Calculated properties

When Liᵢ in rhombohedral bismuth selenide (with the pure elements as reservoirs) is calculated with rev-vdW-DF2 with HSE06 band edges (remark: a lower state may be missing; not checked against measurements), the defect formation energy at mid-gap is -1.76 eV and the lowest-formation-energy charge state at midgap is 1 e.

We ran optB86b-vdW on r²SCAN geometries on Ge migration by the vacancy mechanism in RuSi (Pm-3m) (on Ru's site, paired with a vacancy of Ru) (remark: not checked against measurements; an upper bound; activation energies built on it missed their lab check) and found that its migration barrier in all three dimensions is 2.88 eV and its energy of the highest solute–vacancy exchange transition state above the lowest-energy solute–vacancy pair is 0.66 eV.

When a C atom (bonded to H and C, and to 2 Ir of the surface) of intact adsorbed C2H2 on Ir(111) with a quarter monolayer of O adsorbed at fcc hollows in a (2×2) pattern (coverage 0.98 per nm²) is calculated with r²SCAN on r²SCAN+rVV10 geometries (remark: a bond of the surface opens), the Q_Bader of C (ground state) is -0.27 e, the Bader charge of C with the core hole (hole charge included) is -1.10 e and the Bader electrons gained by the adsorbate upon core-hole creation (overestimates the charge transfer) is 0.95.

When Ptᵢ in Ge₄Se₃S (#2) (an ordered alloy) is calculated with DFT-HSE06 (remark: a lower state may be missing; a further charge may be stable; a charge may not be stable; this method missed its lab check), the maximum stable charge state is 2 e and the lowest stable charge state is 0.00 e.

When the reaction HCl(g) → Cl(surface) + 1/2 H2(g) on Cl-terminated Ge(111) (one Cl per top Ge atom) with 3.2 Cl per nm² additionally adsorbed (1.25 nm² cell) is calculated with RPBE//r²SCAN+rVV10 (remark: r2SCAN+rVV10 missed its lab check on metals; a rebuilt layer, which a real surface needn't reach), the coverage-averaged reaction energy, 0 → this coverage is 0.34 eV.

When the Si_La–N_O complex in hexagonal lanthanum oxide (#164) (charge +3, at a 4-fold site of O, C1 symmetry, local vibrational mode: the highest of 5, mainly a stretch of O-N) is calculated with DFT-r2SCAN (remark: its lab check passed, but had no case like this), the harmonic frequency is 1076 1/cm, the ν̃_harm (¹⁴N → ¹⁵N at the defect's N) is 1057 1/cm and the harmonic wavenumber after ¹⁶O → ¹⁸O isotopic substitution of one oxygen atom 1.37 Å from the defect's nitrogen is 1051 1/cm.

When a surface Hf atom (bonded to 5 O and N, and to O of the adsorbate; 1.1 Å below the adsorbate-free surface's top heavy atom) beside intact adsorbed O3 on aminated monoclinic HfO2(001), with 3.8 bridging NH2 and 3.8 bridging OH per nm² (coverage 0.95 per nm²) is calculated with r²SCAN ΔSCF on r²SCAN+rVV10 geometries (remark: its lab check passed, but had no case like this; the surface is metastable, as it has a lower form; its calibration, in a metal, may not carry over; at best metastable, as a reacted form is lower; a bond of the surface opens; less sure for a transition metal in a compound), the Hf 4f7/2 binding energy (referenced to the vacuum level of the adsorbate-free surface, calibrated to one measured line) is 20.56 eV.

We ran PBEsol (partly with r²SCAN force constants) + T-matrix and Boltzmann transport on Ru_Al in zinc-blende aluminum phosphide (charge +1, no free-carrier scattering) (remark: the same calculation in r2SCAN missed its lab check on dopants that give free carriers; the defect's scattering is probably a little low) and found that its n_defect for a 10% reduction in κL at 300 K is 5.9e+18 cm^-3 and its n_defect for a 50% reduction in κL at 300 K is 1e+20 cm^-3.

We ran r²SCAN with half a core hole on an O atom (of a hydroxyl; neighbours Ga at 1.85 Å (which has 4 O), In at 2.21 Å (6 O); H at 1.000 Å; 1.0 Å from the defect) at interstitial H (charge +1; as a hydroxyl; nearest metals Ga at 2.4 Å, In at 2.6 Å, In at 2.9 Å, Zn at 3.0 Å and Ga at 3.1 Å) in amorphous In-Ga-Zn oxide (In:Ga:Zn = 2:3:1) (remark: such values missed their lab check; a learned potential made the glass; includes a lasting rearrangement of the glass) and found that its O K-edge XAS onset shift vs. the same atom in the defect-free structure is 2.46 eV and its centre-of-gravity shift of the O K-edge absorption spectrum with respect to the same atom in the defect-free cell is 2.03 eV.

When Al(CH₃)₂Cl/Al-terminated Al₃Ta(110) with an Cl precoverage of 8.6 nm⁻² (1.4 nm² cell) is calculated with rev-vdW-DF2 (remark: this method missed its lab check on clean surfaces; the surface itself rearranges; an adsorbed state may be short-lived; the layer has a lower arrangement that the search missed; may include a further rebuilding of the surface), the E_ads (negative if bound) is 0.62 eV and the change in adsorption energy relative to the clean surface (positive = weaker binding) is 2.13 eV.

We ran DFT-r2SCAN on an O atom (bonded to 3 In and 1 Ga; 3.68 Å from the defect) at interstitial H (charge +1; as a hydroxyl; nearest metals In at 2.5 Å, In at 2.7 Å, In at 2.9 Å, In at 3.2 Å and In at 3.3 Å) in amorphous In-Ga oxide (In:Ga = 3:1) (remark: such values missed their lab check; a learned potential made the glass) and found that its ¹⁷O QCC (C_Q) is -1.85 MHz and its η (EFG) is 0.20.

We ran r²SCAN molecular dynamics on the recoil ejection of Zr from the surface of hydroxylated monoclinic ZrO₂(-111) with 4.5 bridging OH per nm² (kick along the outward normal to the Zr atom, which has 6 Zr-O bonds to the surface and lies 2.05 Å below the highest atom, 1.33 nm² cell at 0 K) (remark: not checked against measurements; may be off, as the trajectory didn't conserve energy well; the free atom's calculated spin isn't the real one's) and found that its estimated outward kinetic energy of the ejected ZrO₂ after a recoil of 23 eV is 0.71 eV.